As(NMe2)3 adsorbed on α-cristobalite SiO2(101) with 4.9 single silanols per nm², 0.61 intact molecules per nm²
functional: r²SCAN+rVV10
O-H(surf)···N hydrogen bond length (shortest, H···N): 1.57 Å
largest change in As–N bond distance upon adsorption: 0.081 Å
largest change in C–N bond distance upon adsorption: 0.020 Å

acetylacetone (enol) adsorbed on amorphous Si3N4 with 4.3 NH2 and 4.3 NH per nm², coverage 0.86 per nm², intact
functional: r²SCAN+rVV10
remark: one small patch, and a learned potential made the glass; the surface is metastable, as it has a lower form
N-H(surf)···O hydrogen bond length (shortest, H···O): 2.20 Å